DFT results

Mn$_{2}$Fe$_{5}$AlB$_{2}$ in P4/mbm, No. 127; r²SCAN; magnetisation 0.34 T; spin polarisation at Fermi level 99 %